Simulation summary

compound & symmetry & case & method & result \\
\hline
RaPbO3 & Pm-3m & temperature: 300 & self-consistent phonons (a learned potential corrected by r²SCAN, on DFT's structure as the potential relaxed it when warm) & static ω_min in the supercell (SCPH, r2SCAN-corrected ML potential, T = 300 K) 42 cm-1; lowest cell-doubling ω_static (SCPH, 300 K, r2SCAN-corrected MLP) 42 cm-1; lowest static optical phonon frequency at Γ (SCPH, r²SCAN-corrected potential, 300 K) 91 cm-1; lattice anharmonicity σ for thermal plus zero-point displacements at 300 K by SCPH with an r2SCAN-corrected machine-learning force field 0.27; SCPH atomic volume at 300 K using an r2SCAN-corrected potential 16.57 Å3/atom; SCPH phonon free energy at 300 K using a machine-learned potential corrected to r2SCAN -13.4 meV per atom \\
CdAs2 & I4122 & temperature: 300 & self-consistent phonons (a learned potential corrected by r²SCAN+rVV10, on DFT's structure as the potential relaxed it when warm) & static ω_min in the supercell (SCPH, r2SCAN-corrected ML potential, T = 300 K) 25 cm-1; lowest cell-doubling ω_static (SCPH, 300 K, r2SCAN-corrected MLP) 25 cm-1; lowest static optical phonon frequency at Γ (SCPH, r²SCAN-corrected potential, 300 K) 48 cm-1; lowest optical ω_static(Γ), if polar (SCPH, 300 K, r2SCAN-corrected MLP) 48 cm-1; anharmonicity score σ^A at 300 K from SCPH using an r2SCAN+rVV10-corrected MLIP 0.22; SCPH atomic volume at 300 K using an r2SCAN-corrected potential 25.08 Å3/atom \\